Calculated properties

Within transition-state theory on HSE06-D3(BJ)//r²SCAN+rVV10, bis(hexafluoroacetylacetonato)copper adsorbed on a full inhibitor layer of (dimethylamino)trimethylsilane (bound by SiMe3(NMe2) + H* → SiC3H9* + C2H7N; 2.8 per nm²), less one molecule per cell, on OH-terminated amorphous SiO$_{2}$ (4.1 OH nm⁻²) (1.45 nm² cell, gas at 10 Pa) (remark: not checked against measurements; one patch of a glass that a learned potential made; the slab has a lower form; with estimated vibrations) is found to have a log10 of the equilibrium fractional coverage by the intact molecule at 250 °C, ignoring reactions of -7.0.
Within transition-state theory on r²SCAN+rVV10, MoO2Br2 adsorbed on a full inhibitor layer of butanethiol (bound by BuSH → C4H9S* + ½ H2; 6.1 per nm²) on clean (110) facet of W (1.48 nm² cell, gas at 10 Pa) (remark: not checked against measurements; the adsorbed precursor is ionized, so this holds only at about one per cell; with estimated vibrations) is found to have a log10 of the equilibrium fractional coverage by the intact molecule at 400 °C, ignoring reactions of -8.1.
H2O adsorbed on a full inhibitor layer of isopropanol (bound by iPrOH + OH* → C3H7O* + H2O; 5.0 per nm²) on OH-terminated amorphous HfO$_{2}$ (6.7 OH nm⁻²) (1.19 nm² cell, gas at 10 Pa) was studied in transition-state theory on ωB97M-V//r²SCAN+rVV10 (remark: r2SCAN+rVV10 missed its lab check on layers' densities and losses; one patch of a glass that a learned potential made), where its log10 of the equilibrium fractional coverage by the intact molecule at 250 °C, ignoring reactions equals -5.2.
Within transition-state theory on r²SCAN+rVV10, tetrakis(dimethylamido)hafnium adsorbed on a full inhibitor layer of bis(dimethylamino)dimethylsilane (bound by SiMe2(NMe2)2 + H* → SiC4H12N* + C2H7N; 2.8 per nm²), less one molecule per cell, on wz-CoO(0001) with 5.7 bridging OH nm⁻², as a model of the native oxide on cobalt (1.40 nm² cell, gas at 10 Pa) (remark: not checked against measurements; with estimated vibrations) is found to have a log10 of the equilibrium fractional coverage by the intact molecule at 250 °C, ignoring reactions of -8.2.
Within transition-state theory on r²SCAN+rVV10, MoO2Cl2 adsorbed on a full inhibitor layer of trimethoxy(propyl)silane (bound by Si(nPr)(OMe)3 + H* → SiC5H13O2* + CH4O; 2.0 per nm²) on amorphous WO$_{3}$ with 4.1 OH/nm² (model of the native oxide on W) (1.46 nm² cell, gas at 10 Pa) (remark: not checked against measurements; one patch of a glass that a learned potential made; with estimated vibrations) is found to have a log10 of the equilibrium fractional coverage by the intact molecule at 400 °C, ignoring reactions of -8.6.
Bis(2,4-dimethylpentadienyl)ruthenium adsorbed on clean (111) facet of Cu (1.48 nm² cell, gas at 10 Pa) was studied in transition-state theory on r²SCAN+rVV10, where its log10 of the equilibrium fractional coverage by the intact molecule at 250 °C, ignoring reactions equals -2.4.
Within transition-state theory on optB88-vdW//r²SCAN+rVV10, (cyclopentadienyl)indium adsorbed on a full inhibitor layer of aniline (bound by aniline → C6H6N* + ½ H2; 4.5 per nm²), less one molecule per cell, on TiN (100), bare (1.78 nm² cell, gas at 10 Pa) (remark: not checked against measurements; its electronic state is in doubt; with estimated vibrations) is found to have a log10 of the equilibrium fractional coverage by the intact molecule at 250 °C, ignoring reactions of -6.8.
MoO2Cl2 adsorbed on a full inhibitor layer of octylphosphonic acid (bound by OctPO3H2 → PC8H18O3* + ½ H2; 5.9 per nm²) on clean (110) facet of Mo (1.54 nm² cell, gas at 10 Pa) was studied in transition-state theory on rev-vdW-DF2//r²SCAN+rVV10 (remark: not checked against measurements; with estimated vibrations), where its log10 of the equilibrium fractional coverage by the intact molecule at 400 °C, ignoring reactions equals -9.4.
Co(CO)3(NO) adsorbed on a full inhibitor layer of (dimethylamino)trimethylsilane (bound by SiMe3(NMe2) → SiC5H14N* + ½ H2; 1.9 per nm²), less one molecule per cell, on clean (0001) facet of Ru (1.57 nm² cell, gas at 10 Pa) was studied in transition-state theory on rev-vdW-DF2//r²SCAN+rVV10 (remark: not checked against measurements; with estimated vibrations), where its log10 of the equilibrium fractional coverage by the intact molecule at 250 °C, ignoring reactions equals 0.0.
H2 adsorbed on β-Si3N4(0001) with 6.0 OH and 6.0 NH per nm², carrying the product of O-H* + Mo(C6H6)2 → O-Mo(C6H6)(C6H6·H)* (1.50 nm² cell, gas at 10 Pa) was studied in transition-state theory on HSE06-D3(BJ)//r²SCAN+rVV10 (remark: not checked against measurements; the slab has a lower form), where its log10 of the equilibrium fractional coverage by the intact molecule at 250 °C, ignoring reactions equals -7.5.
MoCl5 adsorbed on a full inhibitor layer of octylphosphonic acid (bound by OctPO3H2 → OctPO3H2*; 4.5 per nm²) on OH-terminated amorphous Al$_{2}$O$_{3}$ (7.2 OH nm⁻²) (1.11 nm² cell, gas at 10 Pa) was studied in transition-state theory on optB88-vdW//r²SCAN+rVV10 (remark: not checked against measurements; one patch of a glass that a learned potential made; the reference layer relaxed to a lower form; the slab has a lower form; with estimated vibrations), where its log10 of the equilibrium fractional coverage by the intact molecule at 400 °C, ignoring reactions equals -8.9.
Within transition-state theory on optB88-vdW//r²SCAN+rVV10, tricarbonyl(2,3-dimethylbutadiene)ruthenium adsorbed on Si(110), with one H on each top Si atom (1.25 nm² cell, gas at 10 Pa) (remark: not checked against measurements) is found to have a log10 of the equilibrium fractional coverage by the intact molecule at 250 °C, ignoring reactions of -8.6.
H2 adsorbed on amorphous MoO3 with 4.1 OH per nm² (a model of molybdenum's native oxide), carrying the product of O-H* + Ru(EtCp)(dmpd) → O-Ru(EtCp)* + Hdmpd (1.46 nm² cell, gas at 10 Pa) was studied in transition-state theory on r²SCAN+rVV10 (remark: not checked against measurements; one patch of a glass that a learned potential made; the precursor's own reaction is doubtful), where its log10 of the equilibrium fractional coverage by the intact molecule at 250 °C, ignoring reactions equals -7.4.
MoO2Cl2 adsorbed on a full inhibitor layer of (dimethylamino)trimethylsilane (bound by SiMe3(NMe2) → SiC5H14N* + ½ H2; 2.0 per nm²) on clean (111) facet of Rh (0.99 nm² cell, gas at 10 Pa) was studied in transition-state theory on r²SCAN+rVV10 (remark: not checked against measurements; r2SCAN+rVV10's magnetism here may be an artefact; with estimated vibrations), where its log10 of the equilibrium fractional coverage by the intact molecule at 400 °C, ignoring reactions equals 0.0.
MoO2Cl2 adsorbed on a full inhibitor layer of butanethiol (bound by BuSH → C4H9S* + H*; 4.4 per nm²), less one molecule per cell, on clean NiSi(010) (Pnma setting, b the shortest axis) (1.13 nm² cell, gas at 10 Pa) was studied in transition-state theory on r²SCAN+rVV10 (remark: not checked against measurements; it binds more strongly between the inhibitors; the reference layer relaxed to a lower form; the slab has a lower form; with estimated vibrations), where its log10 of the equilibrium fractional coverage by the intact molecule at 400 °C, ignoring reactions equals -8.2.